DFT results

F atom elimination from SiHFI upon gas-phase electron capture to leave the SiHI⁻ anion / ωB97M-V//ωB97X-D3(BJ) (remark: not checked against measurements) / thermochemical threshold Eth(0 K) 3.52 eV
electron-induced heterolytic cleavage IF3 → IF2⁺ + F⁻ in the gas phase / CCSD(T)//ωB97X-D3(BJ) (remark: not checked against measurements) / thermochemical threshold Eth(0 K) 9.49 eV
gas-phase dissociative ionization e⁻ + SiMe3(tBu) → SiMe2(tBu)⁺ + CH3 + 2 e⁻ / ωB97M-V//ωB97X-D3(BJ) (remark: not checked against measurements) / thermochemical threshold Eth(0 K) 9.93 eV
the gas-phase dissociative ionization e⁻ + IrMe(CO)2 → IrMe(CO) + CO⁺ + 2 e⁻ / ωB97M-V//ωB97X-D3(BJ) (remark: not checked against measurements) / thermochemical threshold Eth(0 K) 16.18 eV
dissociative ionization of gaseous N(OH) to N + OH⁺ + 2 e⁻ by electron impact / r2SCAN-D4//ωB97X-D3(BJ) (remark: not checked against measurements) / thermochemical threshold Eth(0 K) 16.18 eV
the gas-phase dissociative ionization e⁻ + WSF3 → WF3 + S⁺ + 2 e⁻ / PBE0-D3(BJ)//ωB97X-D3(BJ) (remark: not checked against measurements; a ground state's spin is unsure) / thermochemical threshold Eth(0 K) 15.31 eV
BCl2⁺ + Br + 2e⁻ channel in electron ionization of gaseous BCl2Br / ωB97M-V//ωB97X-D3(BJ) (remark: not checked against measurements) / thermochemical threshold Eth(0 K) 11.49 eV
the gas-phase dissociative electron attachment e⁻ + SiEtF3 → SiEtF2⁻ + F / PBE0-D3(BJ)//ωB97X-D3(BJ) (remark: not checked against measurements) / thermochemical threshold Eth(0 K) 5.28 eV
gas-phase ion-pair formation e⁻ + SiI(NMe2) → SiI⁺ + NMe2⁻ + e⁻ / B2GP-PLYP-D3(BJ)//ωB97X-D3(BJ) (remark: not checked against measurements) / thermochemical threshold Eth(0 K) 10.62 eV
the gas-phase ion-pair formation e⁻ + TiCl3(NEtMe) → TiCl2(NEtMe)⁺ (rearranged) + Cl⁻ + e⁻ / r2SCAN-D4//ωB97X-D3(BJ) (remark: not checked against measurements) / thermochemical threshold Eth(0 K) 7.92 eV
dissociative electron attachment to gas-phase WO yielding O⁻ and W / B2GP-PLYP-D3(BJ)//ωB97X-D3(BJ) (remark: not checked against measurements; includes a large, rough spin-orbit shift; a ground state's spin is unsure) / thermochemical threshold Eth(0 K) 6.26 eV
gas-phase ion-pair dissociation e⁻ + SiH(CF3) → Si(CF3)⁺ (rearranged) + H⁻ + e⁻ / r2SCAN-D4//ωB97X-D3(BJ) (remark: not checked against measurements) / thermochemical threshold Eth(0 K) 9.20 eV